Simulation summary

melt-quenched amorphous InGaZnO4 (quench rate 3 K/ps), O atom (bonded to 2 In and 1 Ga; 3.10 Å from the defect) at an O vacancy holding two H (charge 0; as two H on metals; the missing O was bonded to 3 Ga; nearest metals Ga at 1.6 Å, Ga at 2.1 Å, Ga at 2.8 Å, Ga at 2.9 Å and Zn at 3.3 Å) by LAK on r2SCAN geometries (remark: such values missed their lab check; a learned potential made the glass; includes a lasting rearrangement of the glass) => oxygen-17 quadrupolar coupling C_Q -5.00 MHz